Simulation summary

crystal  symmetry  system  functional  remark  result
silicon diarsenide  -  neutral silicon vacancy (site 1 of 2) in a sheet, periodic cell with 48 atoms  HSE06  -  thickness t measured between outermost atomic centres 6.096 Å; average outward displacement of the defect's nearest neighbors -0.570 Å; maximum host-atom displacement 1.278 Å
SrH2S2  P-3m1  nanosheet, layer number N = 1  HSE06+D3  -  thickness t measured between outermost atomic centres 5.391 Å; lattice parameter a 4.656 Å
V2Pt3S3Se7  -  neutral platinum vacancy (site 2 of 3) in a sheet, periodic cell with 30 atoms  r2SCAN  -  thickness t measured between outermost atomic centres 3.569 Å; average outward displacement of the defect's nearest neighbors -0.118 Å; maximum host-atom displacement 0.792 Å
ZrSe2I2  -  substitutional hafnium impurity at the zirconium site in a sheet, with 25% hafnium  HSE06  -  thickness t measured between outermost atomic centres 4.268 Å; average distance from the dopant site to its 8 nearest neighbors 2.861 Å; per-atom area change ΔA/A_0 -0.204 %
NbSn2S6  -  neutral sulfur on the tin site in a sheet, periodic cell with 27 atoms  PBEsol  -  thickness t measured between outermost atomic centres 3.127 Å; average outward displacement of the defect's nearest neighbors 0.025 Å; maximum host-atom displacement 0.455 Å
SrNiF4  -  (010) film, about 7 Å thick (on the ordered crystal's own axes), with H for the outermost F  PBEsol  -  thickness t measured between outermost atomic centres 5.514 Å; shortest interatomic distance between a substituted site and the remainder of the film 1.560 Å
Pt3Au2  -  thin (0001)-oriented layer, around 12 Å thick, {111} surface in the parent cubic setting, substitutional Cu on the outermost Pt sites  PBEsol  doubtful  thickness t measured between outermost atomic centres 8.890 Å; shortest interatomic distance between a substituted site and the remainder of the film 2.635 Å
CuC3NH4I  P-1  nanosheet, 2L  HSE06+D3  -  thickness t measured between outermost atomic centres 11.99 Å; average interlayer spacing 6.814 Å
Bi2Sb2S3Te3  -  neutral tellurium vacancy (6-fold site) in a sheet, periodic cell with 20 atoms  r2SCAN  -  thickness t measured between outermost atomic centres 7.668 Å; average outward displacement of the defect's nearest neighbors -0.223 Å; maximum host-atom displacement 0.382 Å
Te2As2Se  -  neutral As vacancy in a sheet, 60-atom cell  r2SCAN  doubtful: the cells may differ in a second way, such as a distortion that only some of them made, so their differences needn't come from the stated change  thickness t measured between outermost atomic centres 7.064 Å; average outward displacement of the defect's nearest neighbors 0.171 Å; maximum host-atom displacement 0.468 Å
zirconium tetrafluoride  -  neutral fluorine vacancy in a sheet, periodic cell with 40 atoms  PBEsol  -  thickness t measured between outermost atomic centres 2.414 Å; average outward displacement of the defect's nearest neighbors 0.253 Å; maximum host-atom displacement 0.547 Å
VTe2H  R3m  nanosheet, layer number N = 1  HSE06+D3  -  thickness t measured between outermost atomic centres 3.674 Å; lattice parameter a 3.400 Å